Calculated properties

Compound  Symmetry  Case  Theory  Surface energy [J/m2]
rhombohedral Ca2NH (calcium nitride hydride)  R-3m, #166  (11-20) face, 10.6 Å thick  GGA-PBEsol  1.22